DFT results

formula; space group; case; functional; remark; result
Si(111) with one Cl on each top Si atom; -; etch step (*Si)3SiCl + Cl(g) → (*Si)2SiCl2 + *Si• (Cl• breaking the Si-Si back bond), 1.15 nm² cell; r²SCAN+rVV10; "this method missed its lab check on barriers; its electronic state is in doubt; semilocal DFT tends to lower or remove radicals' barriers; the etchant has already bound at the start; the saddle covers only part of the step; the saddle may be that of another motion"; backward reaction barrier 0.14 eV
CF2 adsorbed on the bare (111) facet of Ir; -; coverage 0.98 per nm², intact; vdW-DF2; -; shortest adsorbate–surface C–Ir distance 2.10 angstrom
the gas-phase dissociative ionization e⁻ + i-C3F7 → C3F6 + F⁺ + 2 e⁻; -; parent molecule: heptafluoroisopropyl radical; PBE0-D3(BJ)//ωB97X-D3(BJ); not checked against measurements; thermodynamic threshold (T = 0 K) 20.31 eV
scandium trialuminide (Al3Sc); Pm-3m; freestanding 1.18 nm (111) film, 5 atomic layers, with 3.5 O atoms/nm² adsorbed in an ordered layer on the top face, 300 K, current along [10-1]; PBEsol on rescaled r²SCAN geometries; not checked against measurements; "ballistic conductance per unit width 4.96 G₀/nm; ballistic electrical conductance divided by cross-section area 0.327 ×10¹⁵ S/m²; bulk-normalized ballistic conductance per area 0.567; conductivity ratio σ/σ_bulk assuming equal, constant relaxation times 0.264; ballistic conductance normalized to the clean-film value in the same crystallographic direction 0.935"